Computed values

We ran r²SCAN on Sc on top of GaAs (100) and found that its γ_int is -3.27 J/m^2.